First-principles data

Pt2 S6 V1 in No. 148, magnetic moments reversed on every other (10-11) plane by HSE06 (remark: doubtful: the cells may differ in a second way, such as a distortion that only some of them made, so their differences needn't come from the stated change) => calculated band gap 0.70 eV
Hf4 S3 Se7 Sn1 in No. 156, -1.6% uniaxial strain parallel to [1-100] by HSE06+D3 => volume 24.6 Å³/atom
Mo2 S5 Te3 W2 in No. 156 by r2SCAN+rVV10 => shear modulus (Hill average) 38.64 GPa, Young's modulus (Hill average) 93.29 GPa, elastic constant C11 198.1 GPa, elastic constant C12 42.29 GPa, elastic constant C13 12.08 GPa, elastic constant C33 52.72 GPa
Br6 Cr1 Cs2 In1 in No. 225 by PBEsol (remark: not the ground state) => hole mass (harmonic mean over directions) 0.410 m_e, shear modulus (Hill average) 9.93 GPa, Young's modulus (Hill average) 25.75 GPa, elastic constant C11 47.26 GPa, elastic constant C12 8.08 GPa, elastic constant C44 6.07 GPa
Ni7 Pt1 in No. 187 by LDA (remark: without LO-TO splitting) => top optical phonon 302 cm-1
CdMn2Rh3 in P4/mmm by PBEsol => calculated band gap 0.00 eV
As3 Mn4 Ru8 Sb1 in No. 221, -2.25% uniaxial strain parallel to [001] by r2SCAN => density of states within about 0.4 eV of the Fermi level 0.515 states/eV per atom, spin polarisation near the Fermi level 88.11 %, largest spin moment on one atom 3.719 μB, energy relative to the unstrained cell 5.834 meV/atom, uniaxial stress, positive in tension -6.026 GPa
C5H7N11O6 in No. 2, P = 2 GPa by rVV10 => longest distance from H to its first shell of neighbours 1.081 Å, change in volume -8.060 %
Hf1 Sc1 Ti5 Zr1 in No. 38 by mBEEF => calculated band gap 0.00 eV
As1 H4 K1 in No. 5 by WC => calculated band gap 1.82 eV
Al1 In1 N4 Y2 in No. 12 by PBEsol => hole mass (harmonic mean over directions) 0.697 m_e, shear modulus (Hill average) 89.69 GPa, Young's modulus (Hill average) 231.1 GPa, Poisson's ratio (Hill average) 0.288, longitudinal speed of sound in a polycrystal 6.912 km/s
Ag2 Cd1 Se4 Si1 in No. 121 by PBEsol => bulk modulus 59 GPa